Simulation summary

crystal & symmetry & system & theory & remark & result \\
\hline
Zn$_2$Pd$_3$CuCa & No. 42 & - & N12 & - & near-Fermi-level density of states (DOS, window half-width ≈ 0.4 eV) 0.348 states/eV per atom; ΔH$_{mix}$ relative to CaCu$_4$Zn$_2$ (I4/mmm) and CaPd$_4$Zn$_2$ (I4/mmm) -36.58 meV/atom \\
ScHf4N5 & R-3m & neutral N vacancy (site 3 of 3), 30-atom cell & r2SCAN & - & near-Fermi-level density of states (DOS, window half-width ≈ 0.4 eV) 0.283 states/eV per atom \\
SnNi$_7$ & No. 187 & platinum-on-nickel substitution (site 1 of 3), 1-in-21 replacement & PBEsol & - & near-Fermi-level density of states (DOS, window half-width ≈ 0.4 eV) 1.438 states/eV per atom; spin polarization near E$_F$ -32.66 %; total spin magnetic moment of the cell 6.404 Bohr magnetons; largest atomic spin magnetic moment 0.578 Bohr magnetons \\
Zn$_5$Ba & No. 63 & gallium-on-zinc substitution (site 2 of 3), 1-in-20 replacement & HSE06 & - & near-Fermi-level density of states (DOS, window half-width ≈ 0.4 eV) 0.302 states/eV per atom \\
CoZrGe & No. 62 & - & LDA & - & near-Fermi-level density of states (DOS, window half-width ≈ 0.4 eV) 0.732 states/eV per atom \\
In$_2$Au$_4$Pd & No. 65 & silver-on-indium substitution, 1-in-8 replacement & PBEsol & - & near-Fermi-level density of states (DOS, window half-width ≈ 0.4 eV) 0.345 states/eV per atom \\
SnHf$_4$Se$_8$Te$_2$ & No. 156 & bromine-on-tellurium substitution (site 1 of 2), 1-in-6 replacement & rVV10 & - & near-Fermi-level density of states (DOS, window half-width ≈ 0.4 eV) 0.208 states/eV per atom \\
Ba2SmCu3O6 & P4/mmm & Cl substituting for O (5-fold site), 1 in 24 & MS-B86bl & doubtful: the cells may be in different spin or electronic states, so their differences needn't come from the stated change & near-Fermi-level density of states (DOS, window half-width ≈ 0.4 eV) 0.374 states/eV per atom; spin polarization near E$_F$ 64.07 %; total spin magnetic moment of the cell 19.86 Bohr magnetons \\
W$_3$Ti$_2$Hf$_3$C$_4$ & No. 156 & neutral tungsten vacancy (site 3 of 3), 48 atoms per supercell & r2SCAN & - & near-Fermi-level density of states (DOS, window half-width ≈ 0.4 eV) 0.678 states/eV per atom \\
BiIrTi$_6$ & No. 200 & cobalt-on-iridium substitution, 1-in-4 replacement & PBEsol & - & near-Fermi-level density of states (DOS, window half-width ≈ 0.4 eV) 1.182 states/eV per atom \\
Cu$_{13}$Ni$_2$ & No. 2 & neutral copper antisite on the nickel site, 30 atoms per supercell & PBEsol & - & near-Fermi-level density of states (DOS, window half-width ≈ 0.4 eV) 0.385 states/eV per atom \\
Pt$_3$TaSe$_6$Te$_2$ & No. 156 & - & LDA & - & near-Fermi-level density of states (DOS, window half-width ≈ 0.4 eV) 0.403 states/eV per atom \\
Al$_4$RhIr$_2$Ca & No. 166 & ruthenium-on-iridium substitution, with 12.5% ruthenium & HSE12 & - & near-Fermi-level density of states (DOS, window half-width ≈ 0.4 eV) 0.131 states/eV per atom \\
ZnAuHf$_4$C$_2$ & No. 187 & oxygen-on-carbon substitution, 1-in-8 replacement & r²SCAN+D3(BJ)-ATM & - & near-Fermi-level density of states (DOS, window half-width ≈ 0.4 eV) 0.509 states/eV per atom \\
B20 NiSi & - & chromium-on-silicon substitution, 1-in-16 replacement & r²SCAN+rVV10 & - & near-Fermi-level density of states (DOS, window half-width ≈ 0.4 eV) 0.319 states/eV per atom; spin polarization near E$_F$ -0.91 %; total spin magnetic moment of the cell 4.25 Bohr magnetons; largest atomic spin magnetic moment 3.319 Bohr magnetons \\
AlGaNAs & No. 17 & neutral aluminum vacancy, 32 atoms per supercell & PBEsol & - & near-Fermi-level density of states (DOS, window half-width ≈ 0.4 eV) 0.210 states/eV per atom \\
Au2Ag7 & P-31m & In substituting for Ag (next to 10 Ag and 2 Au), 1 in 21 & r2SCAN & doubtful & near-Fermi-level density of states (DOS, window half-width ≈ 0.4 eV) 0.300 states/eV per atom \\
L12 Cu$_3$Ag & - & neutral silver vacancy, 32 atoms per supercell & PBEsol & - & near-Fermi-level density of states (DOS, window half-width ≈ 0.4 eV) 0.314 states/eV per atom \\
AlY$_3$Mg$_2$ & No. 164 & gold-on-magnesium substitution, 1-in-12 replacement & HSE06 & - & near-Fermi-level density of states (DOS, window half-width ≈ 0.4 eV) 0.635 states/eV per atom \\
Co$_7$Hf$_4$Ge$_6$ & No. 229 & - & optB88-vdW & - & near-Fermi-level density of states (DOS, window half-width ≈ 0.4 eV) 0.527 states/eV per atom \\
Hf3Zr2C2N3 & I4mm & neutral N vacancy (site 3 of 3), 50-atom cell & HSE06 & - & near-Fermi-level density of states (DOS, window half-width ≈ 0.4 eV) 0.219 states/eV per atom \\
Co$_7$Ti$_4$Ge$_6$ & No. 229 & neutral interstitial oxygen, 34 atoms per supercell & HSE06 & doubtful: the average over energy may be far from the value at the Fermi level itself, and can even change the other way & near-Fermi-level density of states (DOS, window half-width ≈ 0.4 eV) 0.496 states/eV per atom \\
L21 AlCo$_2$Hf & - & neutral cobalt vacancy, 32 atoms per supercell & r2SCAN & doubtful & near-Fermi-level density of states (DOS, window half-width ≈ 0.4 eV) 0.374 states/eV per atom; spin polarization near E$_F$ 46.69 %; total spin magnetic moment of the cell 5.657 Bohr magnetons; largest atomic spin magnetic moment 1.096 Bohr magnetons \\
Ni$_4$Re & No. 87 & - & r2SCAN & - & near-Fermi-level density of states (DOS, window half-width ≈ 0.4 eV) 0.814 states/eV per atom \\
L21 GaCo$_2$Ta & - & - & SCAN & - & near-Fermi-level density of states (DOS, window half-width ≈ 0.4 eV) 0.236 states/eV per atom; spin polarization near E$_F$ 78.79 %; largest atomic spin magnetic moment 1.162 Bohr magnetons \\
Al$_{10}$Cu$_2$MoW$_3$ & No. 123 & - & HSE06 & - & near-Fermi-level density of states (DOS, window half-width ≈ 0.4 eV) 0.078 states/eV per atom \\
Mg6YAg4 & P-6m2 & Au substituting for Mg (4-fold site), 1 in 18 & LDA & - & near-Fermi-level density of states (DOS, window half-width ≈ 0.4 eV) 0.423 states/eV per atom \\
VMo & Fd-3m & neutral Mo vacancy, 32-atom cell & LDA & - & near-Fermi-level density of states (DOS, window half-width ≈ 0.4 eV) 1.000 states/eV per atom \\
AgPt$_2$Mn & No. 123 & neutral platinum antisite on the silver site, 32 atoms per supercell & r2SCAN & - & near-Fermi-level density of states (DOS, window half-width ≈ 0.4 eV) 0.479 states/eV per atom; total spin magnetic moment of the cell 0.000 Bohr magnetons; largest atomic spin magnetic moment 4.091 Bohr magnetons \\
Pt4SSe4Te3 & Pm & - & r2SCAN & - & near-Fermi-level density of states (DOS, window half-width ≈ 0.4 eV) 0.302 states/eV per atom \\
NbSiSe & No. 129 & neutral selenium vacancy, 48 atoms per supercell & LDA & - & near-Fermi-level density of states (DOS, window half-width ≈ 0.4 eV) 0.457 states/eV per atom \\
Hg2CuTi-type CoMn$_2$Ge & - & neutral manganese antisite on the germanium site, 32 atoms per supercell & r²SCAN+rVV10 & - & near-Fermi-level density of states (DOS, window half-width ≈ 0.4 eV) 0.812 states/eV per atom; spin polarization near E$_F$ -28.35 %; total spin magnetic moment of the cell 61.19 Bohr magnetons; largest atomic spin magnetic moment 3.164 Bohr magnetons \\